Computed values

With r2SCAN meta-GGA, we obtain for CaCr6S8 in R-3, No. 148 a C15 of 4.1 GPa.

With r2SCAN meta-GGA, we obtain for Mo2SbSe2 in P21/m, No. 11 a C46 of 7.6 GPa.

Calculations on Sb4O6I in C2/m with r2SCAN+rVV10 (remark: elastically unstable) yield a C11 of 58.0 GPa, a C12 of 10.1 GPa, a C13 of 16.1 GPa, a C22 of 153 GPa, a C23 of 11.5 GPa and a C33 of 45.4 GPa.

Calculations on AgCLa in C2/m, No. 12 with r2SCAN meta-GGA yield a C44 of 25.3 GPa, a C55 of 33.2 GPa, a C66 of 19.2 GPa, a C15 of -1.0 GPa, a C25 of 13.8 GPa and a C35 of 0.5 GPa.

Calculations on FNZr in P21/c, No. 14 with r2SCAN meta-GGA yield a C44 of 59.8 GPa, a C55 of 45.1 GPa, a C66 of 55.7 GPa, a C15 of 45.0 GPa, a C25 of 9.7 GPa and a C35 of -27.2 GPa.

Calculations on Mg4IrPtSn2 in P-6m2 with r2SCAN meta-GGA yield a C11 of 201 GPa, a C12 of 121 GPa, a C13 of 27.7 GPa, a C33 of 165 GPa and a C44 of 44.3 GPa.

With r2SCAN+rVV10, we obtain for CuMgInTe3 in Cm a C46 of -4.5 GPa.

Calculations on TiW in Cmmm, No. 65 with r2SCAN meta-GGA yield a C44 of 61.9 GPa, a C55 of 28.8 GPa and a C66 of 71.2 GPa.